First-principles data

r2SCAN meta-GGA run on TiSiC₂ [No. 115] finished: minimum optical phonon frequency ω_min at the Γ point (imaginary modes negative) = 274.9 cm-1
GGA-PBEsol run on Ag₂Au₅V [No. 139] finished: minimum optical phonon frequency ω_min at the Γ point (imaginary modes negative) = 65.26 cm-1
SevenNet-l3i5 (machine-learned potential) run on Fe3Pt2Pd3 [P-4m2] finished: minimum optical phonon frequency ω_min at the Γ point (imaginary modes negative) = 62.13 cm-1
HSE06 hybrid DFT run on ReTa₂ [No. 139] finished: minimum optical phonon frequency ω_min at the Γ point (imaginary modes negative) = 161.5 cm-1
SevenNet-0 (machine-learned potential) run on Al₄GaB₃Sb₈ [No. 8] finished: minimum optical phonon frequency ω_min at the Γ point (imaginary modes negative) = 41.87 cm-1
PET-OMat-S (machine-learned potential) run on PdPtCo₆ [No. 225] finished: minimum optical phonon frequency ω_min at the Γ point (imaginary modes negative) = 64.61 cm-1
GGA-PBEsol run on TaRb₃Se₄ [No. 217] finished: minimum optical phonon frequency ω_min at the Γ point (imaginary modes negative) = 36.77 cm-1
r²SCAN+D3(BJ) run on C20H16Cl4Cu4N4 [P-1] finished: minimum optical phonon frequency ω_min at the Γ point (imaginary modes negative) = 37.33 cm-1
GGA-PBEsol run on AlAgSe₂O₈ [No. 12] finished: minimum optical phonon frequency ω_min at the Γ point (imaginary modes negative) = 37.70 cm-1
MACE-MPA-0 (machine-learned potential) run on WTaAs₂ [No. 44] finished: minimum optical phonon frequency ω_min at the Γ point (imaginary modes negative) = 88.93 cm-1
PET-OMat-S (machine-learned potential) run on In5AlN4Sb2 [Pmm2] finished: minimum optical phonon frequency ω_min at the Γ point (imaginary modes negative) = -165.3 cm-1
PET-OMat-S (machine-learned potential) run on Y2CoNi3Si4 [P-4m2] finished: minimum optical phonon frequency ω_min at the Γ point (imaginary modes negative) = 118.4 cm-1
MACE-MPA-0 (machine-learned potential) run on Al₄In₂N₃P₃ [No. 8] finished: minimum optical phonon frequency ω_min at the Γ point (imaginary modes negative) = 53.94 cm-1
optB88-vdW run on COS [R3m], at 1.5 GPa finished: minimum optical phonon frequency ω_min at the Γ point (imaginary modes negative) = 135.9 cm-1
GAM run on Cd₂Mg₂S₃Se [No. 35] finished: minimum optical phonon frequency ω_min at the Γ point (imaginary modes negative) = 54.56 cm-1
MACE-MPA-0 (machine-learned potential) run on MnRh2SeO8 [P2/m] (remark: doubtful) finished: minimum optical phonon frequency ω_min at the Γ point (imaginary modes negative) = 92.63 cm-1
PET-OMAD-S (machine-learned potential) run on Al₂Li₅Ca₂ [No. 123] finished: minimum optical phonon frequency ω_min at the Γ point (imaginary modes negative) = 54.36 cm-1
PET-MAD-S 1.6 (machine-learned potential) run on V2CS [P63/mmc] finished: minimum optical phonon frequency ω_min at the Γ point (imaginary modes negative) = 115.0 cm-1
PET-OMAD-S (machine-learned potential) run on AuKH₂S₂ [No. 6] finished: minimum optical phonon frequency ω_min at the Γ point (imaginary modes negative) = 23.43 cm-1
MACE-MPA-0 (machine-learned potential) run on ZnHgCd₂S₄ [No. 6] finished: minimum optical phonon frequency ω_min at the Γ point (imaginary modes negative) = 23.93 cm-1
PET-MAD-S 1.6 (machine-learned potential) run on Sn3GeC10 [R3m] finished: minimum optical phonon frequency ω_min at the Γ point (imaginary modes negative) = 25.61 cm-1
WC run on rock-salt InN, -1.6% (001) biaxial strain finished: minimum optical phonon frequency ω_min at the Γ point (imaginary modes negative) = 227.5 cm-1
GGA-PBEsol run on AgRb₂Cl [No. 63] finished: minimum optical phonon frequency ω_min at the Γ point (imaginary modes negative) = 23.94 cm-1
PET-MAD-S 1.6 (machine-learned potential) run on Bi₆Y₅La [No. 12] finished: minimum optical phonon frequency ω_min at the Γ point (imaginary modes negative) = 38.13 cm-1
GGA-PBEsol run on Cu2HgSiS3Se [Cm] finished: minimum optical phonon frequency ω_min at the Γ point (imaginary modes negative) = 39.45 cm-1
PET-OMAD-S (machine-learned potential) run on Hg₃MgS₂Se₂ [No. 42] finished: minimum optical phonon frequency ω_min at the Γ point (imaginary modes negative) = 21.05 cm-1
SevenNet-l3i5 (machine-learned potential) run on InTi₂BaO₆ [No. 8] finished: minimum optical phonon frequency ω_min at the Γ point (imaginary modes negative) = 66.57 cm-1
CHGNet 0.3.0 (machine-learned potential) run on NiMg₂ [No. 225] finished: minimum optical phonon frequency ω_min at the Γ point (imaginary modes negative) = 153.6 cm-1
PET-MAD-S 1.6+D3(BJ) (machine-learned potential) run on C₄₈H₂₀Cl₄ [No. 2] finished: minimum optical phonon frequency ω_min at the Γ point (imaginary modes negative) = 37.79 cm-1
MACE-MPA-0 (machine-learned potential) run on TaNbNiAl5 [Pmm2] finished: minimum optical phonon frequency ω_min at the Γ point (imaginary modes negative) = 109.2 cm-1
SG4 run on Zn₄CdSeTe₄ [No. 44] finished: minimum optical phonon frequency ω_min at the Γ point (imaginary modes negative) = 40.49 cm-1
GGA-PBEsol run on PtRhMnMg [No. 216] finished: minimum optical phonon frequency ω_min at the Γ point (imaginary modes negative) = 148.4 cm-1